DFT results

When the dissociation of adsorbed AlCl2 into adsorbed AlCl and Cl on Cu(111) is calculated with rev-vdW-DF2 (remark: this method puts whole depositions too far uphill), the Δ_rE for separately adsorbed species is 0.19 eV.